Relaxed structures from a DFT study of Al on Ga's site at the Ga core of the 30° Shockley partial in GaAs (F-43m)

They can include metastable forms and reference structures, such as a clean host or a free molecule. Learned potentials proposed many of the starting structures, and made any amorphous part.

The defect in the dipole's cell (AlAs288Ga287), relaxed in r2SCAN:
576
Lattice="21.4436 -19.6645 0.9696 20.3312 19.6645 -0.8532 0 0 16.0337" pbc="T T T"
As 12.495 9.409 -0.361
Ga 28.723 10.223 -0.288
As 17.196 6.133 -0.184
As 24.151 6.121 -0.152
Ga 19.517 6.941 -0.152
Ga 26.457 6.935 -0.206
As 19.489 9.394 -0.164
As 26.426 9.387 -0.21
Ga 14.83 10.216 -0.234
Ga 21.806 10.207 -0.158
As 14.856 12.677 -0.206
Ga 24.116 13.477 -0.151
As 21.913 2.851 -0.072
Ga 17.262 3.682 -0.119
Ga 24.218 3.669 -0.098
As 21.806 12.661 -0.123
Ga 17.188 13.488 -0.133
As 24.138 15.931 -0.076
Ga 22.025 0.399 0.045
As 17.252 15.944 -0.047
Ga 19.583 16.778 -0.021
As 12.97 -0.456 0.141
Ga 15.215 0.414 0.052
Ga 26.86 -2.859 0.236
Ga 12.988 -2.918 0.287
As 29.295 -6.936 0.401
As 31.642 -3.586 0.395
Ga 10.73 -6.306 0.469
Ga 31.624 -6.068 0.495
As 10.758 -3.897 0.475
As 8.392 -7.008 0.595
Ga 6.101 -2.901 0.719
Ga 34.001 -2.817 0.859
As 6.141 -0.426 0.859
Ga 3.903 0.443 0.966
As 41.226 -0.423 1.098
Ga 38.937 0.413 1.159
As 4.22 2.886 1.203
As 34.184 -0.374 1.265
Ga 6.582 3.688 1.266
As 6.637 6.146 1.368
Ga 34.494 3.751 1.502
As 34.528 6.192 1.534
Ga 8.982 6.931 1.556
Ga 11.329 10.256 1.617
As 11.428 2.81 1.682
As 32.191 3.006 1.672
As 13.69 6.132 1.72
Ga 29.907 6.995 1.672
As 29.891 9.435 1.693
As 9.583 -0.622 1.763
Ga 13.744 3.676 1.797
As 27.622 6.132 1.79
Ga 16.018 6.947 1.805
As 16.001 9.403 1.784
As 22.962 9.388 1.842
Ga 18.327 10.213 1.837
Ga 25.271 10.2 1.803
As 25.264 12.652 1.834
As 18.433 2.857 1.91
As 25.382 2.854 1.91
Ga 20.746 3.67 1.92
Ga 27.681 3.676 1.851
As 20.68 6.123 1.861
Ga 22.993 6.935 1.852
As 18.341 12.669 1.874
Ga 20.66 13.487 1.892
As 23.218 -0.421 2.048
As 30.037 -0.412 1.958
Ga 25.518 0.402 2.011
As 20.71 15.943 1.976
Ga 23.026 16.774 1.957
As 16.277 -0.415 2.113
Ga 11.766 0.397 2.074
Ga 18.576 0.408 2.069
As 18.731 -16.788 2.208
Ga 21.042 -15.957 2.174
As 21.043 -3.686 2.19
Ga 16.409 -2.868 2.216
Ga 23.355 -2.871 2.192
As 21.107 -13.502 2.25
Ga 16.5 -12.668 2.31
Ga 23.426 -12.684 2.26
As 16.502 -10.219 2.334
As 23.45 -10.227 2.288
Ga 18.811 -9.405 2.29
Ga 25.774 -9.413 2.332
As 18.789 -6.953 2.273
As 25.767 -6.957 2.306
Ga 21.101 -6.138 2.256
As 14.117 -3.704 2.306
As 28.051 -3.68 2.285
Ga 30.373 -2.826 2.324
Al 32.178 0.651 2.296
Ga 14.156 -6.158 2.351
Ga 28.093 -6.135 2.378
Ga 9.557 -3.01 2.407
As 30.45 -10.257 2.483
Ga 11.876 -9.441 2.466
As 11.862 -6.998 2.495
As 32.793 -6.933 2.536
Ga 7.234 -6.201 2.614
As 7.251 -3.757 2.669
Ga 7.495 0.415 2.745
Ga 35.135 -6.15 2.757
As 35.19 -3.693 2.844
Ga 37.546 -2.889 2.936
As 2.834 -0.425 2.975
Ga 0.55 0.421 3.035
As 37.788 -0.435 3.143
Ga 35.505 0.369 3.255
As 7.797 2.829 3.259
As 35.614 2.859 3.461
Ga 10.17 3.588 3.608
As 10.164 6.073 3.594
Ga 33.378 6.988 3.56
As 12.495 9.407 3.649
Ga 31.085 3.842 3.702
As 31.05 6.258 3.677
Ga 12.493 6.933 3.699
Ga 28.737 10.222 3.718
As 14.927 2.855 3.845
As 28.841 2.858 3.844
As 17.19 6.126 3.825
Ga 26.465 6.946 3.8
As 19.491 9.394 3.843
As 26.433 9.398 3.797
Ga 14.827 10.221 3.776
Ga 21.808 10.209 3.85
As 14.847 12.684 3.806
As 21.917 2.853 3.933
Ga 17.254 3.672 3.894
Ga 24.22 3.669 3.909
As 24.16 6.123 3.854
Ga 19.513 6.939 3.858
As 21.817 12.666 3.883
Ga 17.179 13.489 3.881
Ga 24.131 13.486 3.856
As 24.182 15.946 3.929
Ga 22.061 0.402 4.042
Ga 28.92 0.378 3.995
As 17.234 15.945 3.973
Ga 19.562 16.775 3.993
As 19.766 -0.418 4.063
As 26.63 -0.422 4.057
Ga 15.057 0.41 4.087
As 22.185 -16.782 4.172
Ga 17.578 -15.964 4.231
Ga 24.513 -15.952 4.183
As 17.577 -3.69 4.217
As 24.53 -3.692 4.219
Ga 19.879 -2.869 4.184
As 12.733 -0.435 4.197
As 17.639 -13.505 4.298
As 24.584 -13.497 4.268
Ga 19.949 -12.684 4.263
Ga 26.916 -12.684 4.331
As 19.965 -10.227 4.291
Ga 22.281 -9.411 4.289
As 15.328 -6.964 4.34
As 22.265 -6.956 4.27
Ga 17.631 -6.142 4.279
Ga 24.586 -6.145 4.295
Ga 12.941 -2.885 4.299
Ga 26.848 -2.866 4.255
As 13.05 -10.241 4.436
As 26.95 -10.223 4.35
Ga 15.349 -9.412 4.35
As 29.299 -6.933 4.409
As 31.66 -3.581 4.402
Ga 29.285 -9.406 4.459
Ga 10.671 -6.143 4.486
Ga 31.629 -6.064 4.501
As 10.637 -3.663 4.499
As 8.384 -6.994 4.603
Ga 6.17 -2.902 4.721
As 6.417 -0.438 4.816
Ga 32.244 0.648 4.82
Ga 34.042 -2.839 4.855
Ga 4.091 0.417 4.937
As 41.153 -0.424 5.127
Ga 38.864 0.414 5.201
As 4.249 2.874 5.201
As 34.372 -0.427 5.28
Ga 6.597 3.678 5.26
As 6.647 6.139 5.365
Ga 34.506 3.753 5.487
As 34.535 6.194 5.544
As 32.228 2.965 5.645
Ga 8.987 6.932 5.558
Ga 11.328 10.258 5.625
As 11.385 2.787 5.713
As 13.677 6.114 5.734
Ga 29.904 7.002 5.709
As 29.89 9.439 5.713
Ga 13.723 3.651 5.814
Ga 27.671 3.681 5.83
As 27.617 6.137 5.798
Ga 16.01 6.937 5.813
As 15.998 9.395 5.79
As 22.961 9.386 5.849
Ga 18.326 10.208 5.844
Ga 25.27 10.196 5.813
As 25.258 12.646 5.848
As 18.439 2.857 5.915
As 25.375 2.854 5.92
Ga 20.75 3.67 5.926
As 20.682 6.122 5.868
Ga 22.995 6.933 5.857
As 18.343 12.664 5.878
Ga 20.663 13.486 5.895
Ga 23.033 16.781 5.95
As 30.25 -0.349 5.96
Ga 18.594 0.408 6.04
Ga 25.484 0.4 6.047
As 20.718 15.942 5.973
As 16.302 -0.421 6.059
As 23.193 -0.424 6.074
As 18.716 -16.787 6.22
Ga 21.031 -15.955 6.186
As 21.039 -3.687 6.204
Ga 16.411 -2.873 6.209
Ga 23.351 -2.874 6.204
As 21.101 -13.5 6.26
Ga 16.504 -12.666 6.318
Ga 23.421 -12.676 6.27
As 16.504 -10.217 6.347
As 23.45 -10.221 6.297
Ga 18.812 -9.405 6.301
Ga 25.776 -9.407 6.343
As 18.787 -6.952 6.287
As 25.775 -6.948 6.314
Ga 14.161 -6.162 6.345
Ga 21.099 -6.14 6.269
As 14.119 -3.709 6.284
As 28.074 -3.661 6.289
Ga 30.398 -2.781 6.32
Ga 11.626 0.385 6.271
Ga 11.876 -9.445 6.44
As 11.865 -7.004 6.436
Ga 28.103 -6.121 6.384
As 30.451 -10.257 6.489
As 32.79 -6.931 6.546
Ga 7.228 -6.214 6.633
Ga 9.524 -3.009 6.624
As 7.226 -3.774 6.714
Ga 35.13 -6.146 6.776
As 35.176 -3.687 6.879
As 2.872 -0.417 6.913
Ga 7.351 0.435 6.946
Ga 37.527 -2.877 6.958
Ga 0.582 0.421 6.99
As 37.708 -0.418 7.202
As 9.517 -0.615 7.254
Ga 35.412 0.444 7.334
As 7.759 2.855 7.287
As 35.601 2.902 7.48
Ga 10.148 3.606 7.63
As 10.155 6.084 7.605
Ga 33.371 6.993 7.567
Ga 31.086 3.726 7.677
As 31.07 6.179 7.678
Ga 12.489 6.936 7.707
As 12.495 9.409 7.656
Ga 28.724 10.222 7.729
As 28.813 2.883 7.842
As 17.196 6.133 7.833
Ga 26.458 6.935 7.811
As 26.427 9.386 7.807
Ga 14.83 10.217 7.783
As 14.856 12.677 7.81
Ga 28.998 0.438 7.916
As 14.948 2.853 7.851
As 21.913 2.85 7.945
Ga 17.262 3.682 7.898
Ga 24.219 3.668 7.919
As 24.152 6.121 7.864
Ga 19.517 6.941 7.865
As 19.489 9.394 7.852
Ga 21.806 10.206 7.858
As 21.806 12.661 7.893
Ga 17.188 13.488 7.884
Ga 24.115 13.477 7.865
As 24.138 15.931 7.94
As 26.698 -0.411 8.035
As 17.253 15.944 7.97
Ga 19.584 16.778 7.996
As 19.724 -0.416 8.081
Ga 15.215 0.414 8.069
Ga 22.026 0.398 8.061
As 22.193 -16.783 8.171
Ga 17.579 -15.958 8.246
Ga 24.521 -15.955 8.181
As 17.561 -3.686 8.227
As 24.54 -3.685 8.226
Ga 19.866 -2.867 8.194
As 12.97 -0.456 8.158
As 17.639 -13.501 8.309
As 24.588 -13.499 8.267
Ga 19.949 -12.682 8.274
Ga 26.922 -12.694 8.333
As 19.969 -10.226 8.3
Ga 22.284 -9.409 8.299
As 22.271 -6.954 8.278
Ga 17.619 -6.139 8.289
Ga 24.592 -6.139 8.302
Ga 12.988 -2.918 8.304
Ga 26.86 -2.858 8.254
As 13.028 -10.221 8.446
As 26.951 -10.23 8.357
Ga 15.337 -9.412 8.36
As 15.312 -6.959 8.351
As 29.294 -6.936 8.418
As 31.642 -3.585 8.412
Ga 29.284 -9.409 8.467
Ga 10.73 -6.306 8.486
Ga 31.623 -6.066 8.512
As 10.758 -3.897 8.492
As 8.392 -7.009 8.611
Ga 6.101 -2.901 8.736
Ga 33.999 -2.807 8.878
As 6.141 -0.426 8.875
Ga 3.903 0.443 8.982
As 41.227 -0.423 9.115
Ga 38.937 0.412 9.175
As 4.22 2.886 9.219
As 34.162 -0.365 9.295
Ga 6.582 3.688 9.283
As 6.637 6.146 9.385
Ga 34.489 3.746 9.522
As 34.526 6.188 9.552
Ga 8.982 6.932 9.573
Ga 11.329 10.256 9.634
As 11.428 2.81 9.699
As 32.19 2.993 9.693
As 13.69 6.132 9.737
Ga 29.908 6.995 9.688
As 29.891 9.434 9.71
As 9.583 -0.622 9.78
Ga 13.743 3.676 9.813
As 27.622 6.133 9.807
Ga 16.018 6.946 9.821
As 16.002 9.402 9.801
Ga 25.271 10.2 9.82
As 18.433 2.857 9.926
As 25.382 2.854 9.928
Ga 20.746 3.67 9.936
Ga 27.679 3.677 9.868
As 20.68 6.123 9.878
Ga 22.993 6.935 9.869
As 22.962 9.388 9.858
Ga 18.327 10.213 9.854
As 18.341 12.669 9.89
As 25.263 12.652 9.851
Ga 20.66 13.487 9.909
As 30.042 -0.409 9.975
Ga 25.518 0.401 10.026
As 20.711 15.943 9.992
Ga 23.027 16.774 9.974
As 16.277 -0.415 10.13
As 23.218 -0.421 10.065
Ga 11.766 0.396 10.091
Ga 18.576 0.408 10.085
As 18.731 -16.789 10.224
Ga 21.042 -15.957 10.191
As 21.043 -3.686 10.207
Ga 16.409 -2.868 10.233
Ga 23.355 -2.871 10.208
As 21.107 -13.502 10.267
Ga 16.498 -12.67 10.328
Ga 23.426 -12.684 10.277
As 23.45 -10.227 10.305
Ga 18.811 -9.406 10.307
Ga 25.774 -9.414 10.349
As 18.789 -6.953 10.29
As 25.767 -6.957 10.323
Ga 21.101 -6.138 10.273
As 14.117 -3.704 10.323
As 28.052 -3.679 10.301
Ga 30.373 -2.821 10.338
As 16.502 -10.22 10.351
Ga 14.156 -6.158 10.368
Ga 28.093 -6.134 10.394
Ga 9.557 -3.01 10.424
Ga 32.17 0.653 10.396
As 30.45 -10.257 10.5
Ga 11.876 -9.442 10.482
As 11.862 -6.999 10.511
As 32.794 -6.933 10.552
Ga 7.234 -6.202 10.63
As 7.251 -3.757 10.685
Ga 35.136 -6.149 10.773
Ga 7.495 0.415 10.762
As 35.191 -3.692 10.859
Ga 37.547 -2.889 10.953
As 2.836 -0.425 10.991
Ga 0.552 0.421 11.05
As 37.792 -0.436 11.161
Ga 35.508 0.366 11.258
As 7.796 2.828 11.275
As 35.617 2.855 11.476
Ga 10.17 3.588 11.625
As 10.164 6.073 11.61
Ga 33.379 6.988 11.576
Ga 31.084 3.846 11.707
As 31.05 6.261 11.696
Ga 12.493 6.932 11.716
As 12.495 9.407 11.666
Ga 28.736 10.223 11.734
As 17.19 6.126 11.842
Ga 26.465 6.947 11.816
As 26.432 9.398 11.814
Ga 14.828 10.221 11.793
As 14.848 12.683 11.822
As 14.927 2.855 11.861
As 28.841 2.86 11.86
Ga 17.254 3.672 11.911
Ga 24.22 3.67 11.926
As 24.159 6.124 11.871
Ga 19.513 6.938 11.875
As 19.491 9.393 11.86
Ga 21.808 10.209 11.867
As 21.817 12.666 11.9
Ga 17.18 13.488 11.897
Ga 24.131 13.486 11.873
As 24.182 15.946 11.946
Ga 28.913 0.379 11.999
As 21.917 2.853 11.95
As 17.236 15.944 11.989
Ga 19.564 16.775 12.01
As 19.765 -0.418 12.08
As 26.627 -0.422 12.075
Ga 15.057 0.41 12.103
Ga 22.06 0.402 12.059
As 22.185 -16.782 12.188
Ga 17.578 -15.964 12.246
Ga 24.514 -15.952 12.2
As 17.577 -3.69 12.234
As 24.53 -3.692 12.236
Ga 19.879 -2.869 12.201
As 12.733 -0.435 12.214
As 17.64 -13.505 12.314
As 24.584 -13.497 12.285
Ga 19.949 -12.683 12.28
Ga 26.916 -12.684 12.348
As 19.965 -10.227 12.308
Ga 22.281 -9.41 12.306
As 22.265 -6.956 12.287
Ga 17.631 -6.142 12.296
Ga 24.586 -6.145 12.311
Ga 12.941 -2.884 12.316
Ga 26.848 -2.866 12.27
As 26.951 -10.222 12.367
Ga 15.349 -9.412 12.367
As 15.328 -6.964 12.357
As 29.299 -6.932 12.425
As 31.66 -3.583 12.417
As 13.05 -10.241 12.454
Ga 29.285 -9.405 12.476
Ga 10.671 -6.142 12.503
Ga 31.63 -6.065 12.517
As 10.637 -3.662 12.516
As 8.384 -6.993 12.619
Ga 6.17 -2.902 12.738
As 6.417 -0.438 12.833
Ga 34.041 -2.845 12.87
Ga 32.256 0.65 12.88
Ga 4.091 0.417 12.954
As 41.157 -0.425 13.143
Ga 38.87 0.415 13.215
As 4.25 2.874 13.218
As 34.381 -0.431 13.29
Ga 6.597 3.678 13.276
As 6.647 6.139 13.381
Ga 34.511 3.752 13.5
As 34.535 6.193 13.56
Ga 8.987 6.932 13.574
Ga 11.329 10.257 13.641
As 11.386 2.786 13.73
As 32.229 2.976 13.657
Ga 29.901 7.006 13.724
As 29.889 9.443 13.729
Ga 13.724 3.651 13.831
Ga 27.671 3.682 13.847
As 13.678 6.114 13.75
As 27.617 6.138 13.815
Ga 16.01 6.937 13.83
As 15.998 9.395 13.807
Ga 25.27 10.196 13.83
As 18.438 2.857 13.932
As 25.375 2.855 13.936
Ga 20.75 3.67 13.943
As 20.682 6.123 13.885
Ga 22.994 6.934 13.874
As 22.961 9.386 13.867
Ga 18.326 10.208 13.861
As 25.258 12.646 13.865
As 18.343 12.664 13.895
Ga 20.663 13.486 13.912
As 30.243 -0.351 13.969
As 20.718 15.943 13.99
Ga 23.034 16.781 13.967
As 16.302 -0.421 14.076
As 23.19 -0.423 14.091
Ga 18.593 0.408 14.057
Ga 25.479 0.402 14.063
As 18.718 -16.787 14.236
Ga 21.033 -15.955 14.203
As 21.039 -3.687 14.221
Ga 16.411 -2.873 14.226
Ga 23.35 -2.873 14.221
As 21.102 -13.5 14.277
Ga 16.504 -12.666 14.334
Ga 23.421 -12.676 14.287
As 23.45 -10.22 14.314
Ga 18.812 -9.404 14.318
As 18.787 -6.952 14.304
As 25.776 -6.947 14.331
Ga 21.099 -6.14 14.286
As 14.119 -3.709 14.301
As 28.076 -3.659 14.306
Ga 30.402 -2.784 14.337
Ga 11.626 0.385 14.288
As 16.504 -10.217 14.364
Ga 25.777 -9.406 14.359
Ga 14.161 -6.162 14.362
Ga 28.105 -6.12 14.401
As 30.451 -10.257 14.506
Ga 11.876 -9.444 14.457
As 11.865 -7.003 14.452
As 32.791 -6.932 14.563
Ga 7.228 -6.214 14.649
Ga 9.524 -3.008 14.641
As 7.226 -3.774 14.731
Ga 35.131 -6.148 14.792
As 35.177 -3.689 14.893
As 2.873 -0.417 14.93
Ga 37.528 -2.879 14.973
Ga 0.583 0.421 15.007
Ga 7.351 0.436 14.963
As 37.717 -0.419 15.215
As 9.517 -0.615 15.271
Ga 35.427 0.444 15.34
As 7.759 2.855 15.304
As 35.602 2.902 15.495
Ga 10.149 3.606 15.647
As 10.155 6.084 15.622
Ga 33.372 6.995 15.582
Ga 31.084 3.737 15.689
As 31.068 6.186 15.692
Ga 12.489 6.936 15.724
Ga 28.992 0.436 15.931
As 14.948 2.853 15.868
As 28.815 2.883 15.858
As 26.693 -0.411 16.049
As 19.723 -0.416 16.098
As 22.193 -16.783 16.188
Ga 24.522 -15.954 16.198
As 17.561 -3.685 16.244
As 24.541 -3.685 16.242
Ga 19.865 -2.867 16.211
Ga 17.581 -15.958 16.262
As 17.639 -13.501 16.325
As 24.588 -13.499 16.284
Ga 19.95 -12.682 16.291
Ga 26.922 -12.694 16.35
As 19.969 -10.226 16.317
Ga 22.285 -9.408 16.315
As 22.272 -6.954 16.295
Ga 17.619 -6.139 16.306
Ga 24.592 -6.139 16.318
As 26.952 -10.23 16.374
Ga 15.337 -9.411 16.376
As 15.312 -6.959 16.368
As 13.028 -10.22 16.462
Ga 29.284 -9.41 16.483
